At the r2SCAN ΔSCF on r2SCAN+rVV10 geometries level, a C atom (in C4H10N; bonded to 2 H, N and C; one of 2 alike) of reacted Ta(NtBu)(NEt2)3 (split into C12H29N3Ta (on Si) and C4H10N (on Si)) on adsorbate-free Si(100) with buckled Si-Si dimers in a p(2×2) arrangement (at a coverage of 0.42/nm²) (remark: not checked against measurements; other products may be lower) shows a core-level C 1s binding-energy shift (relative to C bonded to 2 H, N and C in gaseous Ta(NtBu)(NEt2)3, a mean over 6 such atoms) of -0.38 eV, an initial-state part of the C 1s shift (relative to C bonded to 2 H, N and C in gaseous Ta(NtBu)(NEt2)3, a mean over 6 such atoms) of 0.93 eV and a final-state (screening) part of the C 1s shift (relative to C bonded to 2 H, N and C in gaseous Ta(NtBu)(NEt2)3, a mean over 6 such atoms) of -1.31 eV.
According to HSE06 hybrid DFT, the N-Zn pair (N_O–Zn_In) in bixbyite indium sesquioxide (charge +2, spin 1, on the In site with 6 O at a mean 2.19 Å, about C1 symmetry, nucleus: Zn with 4 O at 1.98 to 2.10 Å and 1 N at 2.21 Å, part of the defect, 2.21 Å from the atom with the most spin) (remark: the isotropic part lacks core polarization) has an isotropic ⁶⁷Zn hyperfine coupling a of -1.35 MHz and an axial ⁶⁷Zn hyperfine coupling b (A∥ = a + 2b) of 1.88 MHz.
At the r2SCAN with a full core hole level, an O atom (neighbours Ga at 1.81 Å (which has 4 O), Zn at 1.92 Å (4 O), Zn at 1.97 Å (4 O); 2.63 Å from the defect) at an O vacancy (charge +2; the missing O was bonded to 2 Ga and 2 Zn; nearest metals Ga at 2.0 Å, Zn at 2.4 Å, Ga at 2.8 Å, Zn at 2.9 Å and Zn at 3.3 Å) in amorphous 1:4:1 indium-gallium-zinc oxide (broadening width 1 eV, energies corrected to reproduce the experimental peak in ZnO) (remark: such values missed their lab check; a learned potential made the glass) shows an onset of the O K-edge absorption (where the cross-section reaches 0.25 Mb) of 532.15 eV, a centroid of the O K-edge absorption (over 528 to 548 eV) of 538.86 eV, a peak energy of the O K-edge absorption (1st of 6 peaks) of 533.5 eV, a peak energy of the O K-edge absorption (2nd of 6 peaks) of 536.0 eV, a peak energy of the O K-edge absorption (3rd of 6 peaks) of 537.5 eV and a peak energy of the O K-edge absorption (4th of 6 peaks) of 538.8 eV.
According to r2SCAN with HSE06 band edges, Mo in an interstitial position in luzonite-type Ga0.75Al0.25As (ordered alloy, under the most favorable growth conditions for the defect, Δμ_Mo = -0.13 eV relative to the elemental phase) (remark: a lower state may be missing; the defect may not keep this charge in a larger cell; not checked against measurements) has a formation energy with Fermi level at valence band top (charge -1) of 6.02 eV.
According to r2SCAN meta-GGA, an O atom (bonded to 2 In and 1 Ga; 3.26 Å from the defect) at an O vacancy holding one H (charge -1; as H on metal; the missing O was bonded to 1 In, 1 Ga and 1 Zn; nearest metals Ga at 1.7 Å, Zn at 1.7 Å, In at 2.4 Å, Ga at 2.6 Å and In at 2.9 Å) in a-InGaZnO4 (remark: such values missed their lab check; a learned potential made the glass; it may ionize in a larger cell; metals trap two of the electrons, and in HSE06 such forms are almost never as stable as charge +1) has a quadrupole coupling C_Q of ¹⁷O of 5.43 MHz and a field-gradient asymmetry η of 0.50.
According to CCSD(T)//ωB97X-D3(BJ), the gas-phase dissociative electron attachment e⁻ + HfCp(OH)2 → HfCp(OH)⁻ + OH (remark: not checked against measurements) has a thermochemical threshold energy at 0 K of 5.14 eV.
At the r2SCAN on r2SCAN+rVV10 geometries level, an O atom (in O2; bonded to O) of reacted O3 (split into O (on N) and O2 (on Si)) on non-crystalline Si3N4 with 4.3 F and 4.3 NH terminations per nm² (at a coverage of 0.86/nm²) (remark: one small patch, and a learned potential made the glass; the surface is metastable, as it has a lower form; other products may be lower) shows a Bader charge of O (ground state) of -0.20 e.
At the LAK ΔSCF on r2SCAN geometries level, an In atom (neighbours O at 2.06, 2.16, 2.19 and 2.25 Å; H at 1.76 Å; nearest metal Zn at 3.12 Å; 1.76 Å from the defect) at interstitial H (charge -1; as H on metal; nearest metals In at 1.8 Å, In at 2.8 Å, Zn at 2.9 Å, Ga at 3.2 Å and In at 3.2 Å) in amorphous In-Ga-Zn oxide (In:Ga:Zn = 10:1:1) (remark: not checked against measurements; a learned potential made the glass; usually not the lowest form at this charge; includes a lasting rearrangement of the glass; without the cell's charged background, about 0.2 eV higher per unit of positive charge) shows a core-level In 3d binding-energy shift (relative to its element's mean in the defect-free film) of 0.01 eV.
According to HISS, the Mg-H pair (Mg_Hf–H_i) in baddeleyite-type hafnium dioxide (N↑ − N↓ equivalent to 0 μB at q = +1 and 1 μB at q = 0) (remark: one charge is never the lowest (negative U); one vibration describes it poorly; the host also self-traps holes; from an extrapolated curve; such barriers missed their lab check, and real ones can be far lower) has a Marcus capture barrier (hole capture at charge 0) of 0.29 eV.
According to RPBE//rev-vdW-DF2, the reaction Ir(MeCp)(cod)* → Ir(cyclo[CH2CH2CHCHCH2CHCHCH])(MeCp)* + H* on Ir(100) (cod: 1,5-cyclooctadiene) (remark: this method puts whole depositions too far uphill; an adsorbate's ring lies on the surface, and has nearly left its metal; close to its periodic image, so may depend on the cell's size) has a reaction energy (each species adsorbed separately) of -1.60 eV.
According to HSE06 ΔSCF on r2SCAN+rVV10 geometries, a surface Zn atom (bonded to 2 F and O, and to Cl of the adsorbate; 1.3 Å below the adsorbate-free surface's top heavy atom) beside reacted BCl3 (split into BCl2 (on O) and Cl (on Zn)) on fluorinated wurtzite ZnO(10-10) (F coverage 11.9 nm⁻²) (at a coverage of 0.75/nm²) (remark: its lab check passed, but had no case like this; the surface is metastable, as it has a lower form; other products may be lower) has a core-level Zn 2p3/2 binding-energy shift (relative to the substrate's own line) of 0.70 eV.
At the r2SCAN+rVV10 level, the reaction Si-O + H2 → Si-H + H-O of one molecule with one Si-O bond in Si4O5N2 (amorphous) (at one 1.69 Å bond picked for a low transition state, with the attacked Si bonded to 3 N and 1 O, and the leaving O to 2 Si at an angle of 94° to the bond, in the product) (remark: a learned potential made the glass) shows a Bader charge of the attacked Si of 2.98 e, a Bader charge of the leaving O of -1.46 e, a Bader charge of the molecule's attacking H of -0.68 e and a Bader charge of the transferred H of 0.65 e.